Simulation summary

* HfTaC2 (P4/nmm), (001) surface, 9.0 Å film: optB88-vdW DOS within ~0.2 eV of EF 0.278 states/eV per atom
* WPt3Cu2 (P4/mmm), (101) surface, 10.7 Å film: rMS-RPBEl (remark: doubtful: it includes the strain energy of another functional's geometry) surface formation energy 2.20 J m⁻²
* Ac2SiBr2, neutral Br vacancy in a sheet, 35-atom cell: HSE06 (remark: doubtful) workfunction 3.83 eV
* orthorhombic K3Na2I5 (#71), (100) face, 9.5 Å film: HSE12s ionization potential 6.16 eV